{"compound": "Pbcn HfO₂ (111) slab in vacuum (5 cation layers)", "system": "indexed in a 4.9 × 5.7 × 5.2 Å basis, double-sided replacement of oxygen with NH, 2 per side per 48 Å² cell", "method": "r2SCAN+rVV10", "remark": "not checked against measurements; it may have no barrier to the lower form; sensitive to the arrangement of H; only metastable", "magnitude of the difference between its faces' vacuum levels [eV]": 0.34, "change in ionisation energy from the bare film (from the bulk band edge, mean of both faces) [eV]": -0.94}
{"compound": "freestanding Hf₀.₅Zr₀.₅O₂ membrane with (100) faces and 6 cation layers, derived from the monoclinic P21/c polymorph", "system": "Hf planes alternating with Zr planes, HF coverage: 1 per 27 Å² cell on each face", "method": "r2SCAN on r2SCAN+rVV10 geometries", "remark": "not checked against measurements; sensitive to the arrangement of H", "magnitude of the difference between its faces' vacuum levels [eV]": 0.00}